Simulation summary

Ag2GeSSe2 in Cmc2_1, (100)-oriented surface, 18.2 Å thick layer / HSE06 / conduction band minimum below the vacuum level 4.4 eV
Mg2CdHgSe4 in Cm, (010)-oriented surface, 6.4 Å thick layer / LDA / conduction band minimum below the vacuum level 4.3 eV
GdCuO2, slab cut parallel to the (11-20) plane, ~7 Å thick, indexed on the ordered crystal's axes, outermost Gd replaced by La / PBEsol / conduction band minimum below the vacuum level 1.3 eV
GaAl3As3Sb in P3m1, (11-20)-oriented surface, 10.2 Å thick layer / MS-PBEl / conduction band minimum below the vacuum level 3.8 eV
RbNaCdO2 in C2/c, (001)-oriented surface, 7.2 Å thick layer / BEEF-vdW / conduction band minimum below the vacuum level 2.6 eV
BaMgAsF, (100) film, about 11 Å thick (on the ordered crystal's own axes), with Bi for the outermost As / HSE06 / conduction band minimum below the vacuum level 2.6 eV
CdHg2Zn2Se5 in Imm2, (010)-oriented surface, 8.3 Å thick layer / SCAN+rVV10 / conduction band minimum below the vacuum level 4.5 eV
hexagonal YH3O3, (0001)-oriented surface, 8.7 Å thick layer / WC / conduction band minimum below the vacuum level 1.4 eV
low-temperature orthorhombic sodium cyanide in Pmmn, (001)-oriented surface, 14.6 Å thick layer / PBEsol / conduction band minimum below the vacuum level 2.8 eV
CuMnBiSe3 in P2_1/m, (010)-oriented surface, 3.9 Å thick layer / HSE06 (remark: not the ground state) / conduction band minimum below the vacuum level 4.0 eV
BaZrWN4 in P2_1/m, (100)-oriented surface, 10.9 Å thick layer / PBEsol / conduction band minimum below the vacuum level 3.3 eV
InSbSSe2 in P3m1, free-standing 2D crystal, layer count 1 / HSE06+D3(BJ) (remark: doubtful) / conduction band minimum below the vacuum level 4.3 eV
Pb2CdSnTe4 in R3m, (11-20) surface, 11.2 Å film / vdW-DF-cx / conduction band minimum below the vacuum level 4.1 eV
In2F3 in C2/m, (010)-oriented surface, 4.3 Å thick layer / HSE06 / conduction band minimum below the vacuum level 3.2 eV
CsO3Br in R3m, (11-20)-oriented surface, 12.9 Å thick layer / r²SCAN+D4 / conduction band minimum below the vacuum level 2.2 eV
Bi5SbS2Te7 in Cm, free-standing 2D crystal, layer count 1 / r²SCAN+rVV10 / conduction band minimum below the vacuum level 4.5 eV